{"compound": "GeSn8C3", "space_group": "P3m1", "method": "MS2", "density of states within about 0.4 eV of the Fermi energy [states/eV per atom]": 0.406}
{"compound": "cubic cobalt(II) oxide (CoO)", "space_group": "F-43m, No. 216", "system": "parallel spins", "method": "HSE", "magnetization M [μB/atom]": 1.50}
{"compound": "monoclinic As2CsO8Ta", "space_group": "C2/m, No. 12", "method": "GGA-PBEsol", "remark": "doubtful", "effective mass of electrons [m₀]": 0.97}
{"compound": "hexagonal CuSc6SeTe", "space_group": "P-62c, No. 190", "method": "r²SCAN", "E_f [eV atom⁻¹]": -0.76}